{"formula": "Cd1 Cl6 Cs2 Sr1", "sg": "Fm-3m, #225", "xc": "r²SCAN+D3(BJ)", "E_form [eV per atom]": -2.3}
{"formula": "O1 Sc2 Si2 Sr2", "sg": "I4/mmm, #139", "case": "at the lattice parameters of Ca2Sc2Si2O", "xc": "HSE06", "calculated bandgap energy [eV]": 0.0}